Task: estimate the HISS result for a C vacancy near the interface of SiO2 on 4H-SiC(11-20) (6.9 Å into the 4H-SiC from interface 1, at a site bonded to 4 Si) (remark: one site in one model; the same calculation in HSE06 missed its lab check).
Answer: effective correlation energy U (charge +1) 0.08 eV, effective correlation energy U (charge 0) 1.22 eV and effective correlation energy U (charge -1) -0.18 eV

Task: estimate the r²SCAN result for W on Hf's site near the interface of monoclinic HfO2(001) on amorphous SiO2 (1.1 Å into monoclinic HfO₂ from interface 2, site bonded to 7 O) (remark: one site in one model; includes a wider rearrangement of the stack; the same calculation in HSE06 missed its lab check).
Answer: effective correlation energy U (charge -1) -0.04 eV and effective correlation energy U (charge -2) 0.62 eV